Simulation summary

Compound; System; Functional; Remark; E_pot relative to the resting slab plus the isolated projectile [eV]
p(2×2) asymmetric-dimer model of clean Si(100); one impact of a neutral 5 eV Cl atom, incident along the normal, on a line that passes 1.79 Å from Si at the top and 0.84 Å from Si 1.4 Å below the top, slab at 0 K, at the moment of the greatest force on the projectile; r2SCAN meta-GGA; "not checked against measurements; one trajectory, not a mean"; -0.26
single-layer MoS2 nanosheet; one impact of a neutral 35 eV Ar atom, incident along the normal, aimed at a point 0.1 Å from the middle of the widest gap between the top atoms, on a line that passes 1.73 Å from S at the top and 1.87 Å from S at the top, slab at 0 K, at the moment of the greatest force on the projectile; r²SCAN+rVV10 on r²SCAN geometries; "not checked against measurements; one trajectory, not a mean"; 11.72
clean Pt(111); one impact of a neutral 6.8 eV Xe atom, incident at 30° from the normal, on a line that passes 1.75 Å from Pt at the top and 1.50 Å from Pt at the top, slab at 0 K, at the moment of the greatest force on the projectile; r²SCAN+rVV10 on r²SCAN geometries; "not checked against measurements; one trajectory, not a mean"; 2.23
bare m-HfO2(-111) surface; one impact of a neutral 15 eV Ar atom, incident along the normal, aimed at a point 0.1 Å from the highest Hf atom, on a line that passes 1.69 Å from O at the top and 0.10 Å from Hf 0.9 Å below the top, slab at 0 K, at the moment of the greatest force on the projectile; PBEsol on r²SCAN geometries; "not checked against measurements; one trajectory, not a mean"; 11.97
clean W(100); one impact of a neutral 8 eV He atom, incident along the normal, on a line that passes 1.36 Å from W at the top and 1.23 Å from W 1.5 Å below the top, slab at 0 K, at the moment of the greatest force on the projectile; r²SCAN+rVV10 on r²SCAN geometries; "not checked against measurements; one trajectory, not a mean"; 6.34
clean Cu(111); one impact of a neutral 25 eV Ar atom, incident along the normal, on a line that passes 1.39 Å from Cu at the top and 1.43 Å from Cu at the top, slab at 0 K, at the moment of the greatest force on the projectile; RPBE on r²SCAN geometries; "not checked against measurements; one trajectory, not a mean"; 14.57
(0001) surface of graphite; one impact of a neutral 30 eV Ar atom, incident along the normal, on a line that passes 0.70 Å from C at the top and 0.72 Å from C at the top, slab at 0 K, at the moment of the greatest force on the projectile; PBEsol on r²SCAN geometries; "not checked against measurements; one trajectory, not a mean"; 14.31
bare p(2×2)-reconstructed Si0.5Ge0.5(100) surface with buckled dimers; one impact of a neutral 25 eV Ar atom, incident along the normal, aimed at a point 0.1 Å from the middle of the widest gap between the top atoms, on a line that passes 0.51 Å from Ge 2.9 Å below the top and 1.52 Å from Ge 4.3 Å below the top, slab at 0 K, at the moment of the greatest force on the projectile; RPBE on r²SCAN geometries; "not checked against measurements; one trajectory, not a mean"; 16.08